First-principles data

Crystal, Space group, System, Method, Remark, Result
ZrMoN, P4/nmm, at 16 GPa, MN15-L, -, density of electronic states g(E) within roughly 0.2 eV on either side of the Fermi level 0.379 states/eV per atom
Lu2AgSn, Fm-3m, -, HSEsol, -, density of electronic states g(E) within roughly 0.2 eV on either side of the Fermi level 0.618 states/eV per atom; ⟨vF⟩ 4.713 10⁵ m/s
Sr2Cu3Ge, R-3m, at the lattice parameters of Sr2Pd3Ge, optB88-vdW, -, density of electronic states g(E) within roughly 0.2 eV on either side of the Fermi level 0.434 states/eV per atom
Ca2Ir2AlSi, P4mm, -, WC, -, density of electronic states g(E) within roughly 0.2 eV on either side of the Fermi level 0.473 states/eV per atom
Ta2NbAsB2, Amm2, on the lattice of Ta2NbAsP2, TM, -, density of electronic states g(E) within roughly 0.2 eV on either side of the Fermi level 0.788 states/eV per atom
Ru2W3C2N3, P-6m2, -, r2SCAN+SOC, -, density of electronic states g(E) within roughly 0.2 eV on either side of the Fermi level 0.518 states/eV per atom; maximum atom-resolved spin moment 0.829 μ_B; largest single-atom μ_orb (magnitude) 0.007 μ_B
ordered In0.5Ga0.5, P4/mmm, -, AM05, -, density of electronic states g(E) within roughly 0.2 eV on either side of the Fermi level 0.406 states/eV per atom
ZnY3C, Pm-3m, -, r2SCAN-L, "doubtful: the average over energy may be far from the value at the Fermi level itself, and can even change the other way", density of electronic states g(E) within roughly 0.2 eV on either side of the Fermi level 1.325 states/eV per atom
Sc3NiCu2, Cmmm, +3% biaxial strain in the (001) plane, DFT (LDA), -, density of electronic states g(E) within roughly 0.2 eV on either side of the Fermi level 0.747 states/eV per atom
MoSi, P213, -, MGGAC, -, density of electronic states g(E) within roughly 0.2 eV on either side of the Fermi level 0.615 states/eV per atom
Ti3IrAgIn3, P-6, -, DFT (r2SCAN), "doubtful: the average over energy may be far from the value at the Fermi level itself, and can even change the other way", density of electronic states g(E) within roughly 0.2 eV on either side of the Fermi level 0.725 states/eV per atom
W2Co3Al, Cmmm, -2.4% biaxial strain in the (001) plane, DFT (r2SCAN), -, density of electronic states g(E) within roughly 0.2 eV on either side of the Fermi level 0.775 states/eV per atom; ΔE vs. the undeformed cell 22.04 meV atom⁻¹; mean in-plane stress σ∥ (positive = tensile) -11.52 GPa
La2PTe, R-3m, -, DFT (r2SCAN), -, density of electronic states g(E) within roughly 0.2 eV on either side of the Fermi level 0.439 states/eV per atom; ⟨vF⟩ 5.152 10⁵ m/s; direction-averaged Drude plasma frequency 3.406 eV; ab-plane unscreened plasma frequency 3.732 eV; Drude ħω_p (c-axis component) 2.637 eV; direction-averaged resistivity scaling figure of merit (ρ0λ) 23.79 10⁻¹⁶ Ω m²
Ti3NbMoSi3, P4mm, -, DFT (r2SCAN), -, density of electronic states g(E) within roughly 0.2 eV on either side of the Fermi level 0.743 states/eV per atom
In2BAlAs4, R3m, -, r2SCAN+D3(BJ)-ATM, -, density of electronic states g(E) within roughly 0.2 eV on either side of the Fermi level 0.035 states/eV per atom
ScZn3, Fm-3m, -, r2SCAN+SOC, -, density of electronic states g(E) within roughly 0.2 eV on either side of the Fermi level 0.285 states/eV per atom; ⟨vF⟩ 8.296 10⁵ m/s